| formula | space group | case | functional | remark | result |
|---|---|---|---|---|---|
| Cs2Li4BrCl5 | No. 121 | - | HISS+SOC | - | volume per atom 26 Å³/atom |
| Ba3Ta2O8 | No. 166 | - | SevenNet-0 (machine-learned potential) | - | volume per atom 18 Å³/atom |
| Nb8In | Fmmm | - | rev-vdW-DF2 | - | average DOS within approximately ±0.2 eV of the Fermi level 0.977 states/eV per atom |
| AlB3P3As | No. 6 | - | GFN1-xTB (tight binding) | - | volume per atom 14 Å³/atom |
| Hf2ZrN | No. 65 | - | PBEsol | without LO-TO splitting | top zone-centre optical mode 633 1/cm |
| MgBeZn4S6 | P3m1 | - | r²SCAN | - | formation enthalpy -1.1 eV per atom |
| Ag2BaSrSb2 | P-4m2 | on the lattice of Na2BaSrSb2 | SCAN+rVV10 | - | theoretical min. direct gap 0.291 eV |
| WNbGeSi3 | No. 123 | - | MS-B86bl | - | average DOS within approximately ±0.4 eV of the Fermi level 0.248 states/eV per atom |